Computed values

diamond cubic Si [Fd-3m], interstitial Os, charge -1, spin 1/2, about D2d symmetry, nucleus: Si with 4 Si at 2.35 to 2.36 Å, 4.49 Å from the atom with the most spin, mean of 8 alike; DD-PBE0 on HSE06 geometries; net spin within the atom's Voronoi cell 0.011 electrons
monoclinic hafnia, Mo_{Hf} defect, charge 0, spin 1, about C1 symmetry, nucleus: Mo with 7 O at 2.01 to 2.19 Å, part of the defect and with the most spin; r2SCAN on HSE06 geometries; net spin within the atom's Voronoi cell 1.599 electrons
alpha-quartz SiO2 [P3221], N on O's site next to N on O's site, charge +1, spin 1/2, about C1 symmetry, nucleus: Si with 3 O at 1.58 to 1.61 Å and 1 N at 1.81 Å, 1.81 Å from the atom with the most spin; DD-PBE0 on HSE06 geometries; net spin within the atom's Voronoi cell 0.003 electrons
4H-silicon carbide, Mn_{Si} defect, 4H polytype, charge -1, spin 2, on the quasi-cubic site of Si, about Cs symmetry, nucleus: Si with 4 C at 1.87 to 1.90 Å, 3.05 Å from the atom with the most spin; r2SCAN on HSE06 geometries; net spin within the atom's Voronoi cell 0.006 electrons
beta-silicon nitride [P6_3/m], (P_{Si} + C_{N}) complex, charge +1, spin 1/2, on the N site with 3 Si at a mean 1.73 Å, about Cs symmetry, nucleus: Si with 4 N at 1.72 to 1.78 Å, 4.28 Å from the atom with the most spin, mean of 2 alike; r2SCAN on HSE06 geometries; net spin within the atom's Voronoi cell 0.001 electrons